testibiopalladite (PdSbTe); PBEsol with spin–orbit coupling; electron phonon coupling lambda: 0.37; three lowest branches share of lambda: 18 %; superconducting temperature: 0.11 K; superconducting temperature anisotropic: 0.16 K; superconducting temperature by McMillan's formula: 0.13 K; superconducting temperature by Allen and Dynes formula: 0.13 K; vs measured: PdSbTe (cobaltite type): superconducting temperature 1.2 K (approximate)
CsMnO4 (Pnma); r2SCAN meta-GGA; highest mode slope: 2.9 cm-1/GPa; highest mode Gruneisen parameter: 0.05; least Gruneisen parameter of modes from 50 cm-1: -0.01; bulk modulus: 16 GPa